Calculated properties

| compound | symmetry | functional | lattice constant a [Å] | lattice constant b [Å] | lattice constant c [Å] | density [g/cm³] | mean distance to the nearest neighbour [Å] | shortest distance from Sn to its first shell of neighbours [Å] |
|---|---|---|---|---|---|---|---|---|
| SnPbSeTe | Pmn21 | rev-vdW-DF2 | 4.435 | 12.18 | 4.607 | 7.105 | 2.924 | 2.774 |